Computed values

non-crystalline Ga-Zn oxide of metal composition Ga:Zn = 2:1, O atom (bonded to 2 Ga and 1 Zn at 1.84 to 1.95 Å), sample 8, generated by quenching, no defect introduced by r2SCAN (remark: such values missed their lab check; a learned potential made the glass) → ¹⁷O NMR quadrupolar coupling parameter C_Q 5.20 MHz, EFG asymmetry parameter η 0.19